Within DFT (PBEsol), Mo3TaZr2 (space group P2/m) is found to have an energy of formation of 0.05 eV per atom. Ni7Ru (space group Fm-3m) was studied in hybrid DFT (HSE06), where its energy of formation equals -0.01 eV per atom.